Calculated properties

## NbNiSi2 [P4/nmm], neutral Si-on-Nb antisite, 32-atom cell
PBEsol results
DOS within ~0.4 eV of EF: 0.568 states/eV per atom
near-EF spin polarization: -2.67 %
maximum local spin moment: 0.111 μB

## Ta2NbV2N5 [P3m1], W substituting for V (site 1 of 2), 1 in 8
TM results
DOS within ~0.4 eV of EF: 0.116 states/eV per atom

## Ru-Pt-Cu-Al compound RuPt2CuAl2 [P-4m2], neutral missing Al atom (site 2 of 2), 24-atom host supercell
LDA results
DOS within ~0.4 eV of EF: 0.843 states/eV per atom

## Ca2Au3Zn6 [P31m], neutral Ca vacancy, 33-atom cell
HSE06 results
DOS within ~0.4 eV of EF: 0.357 states/eV per atom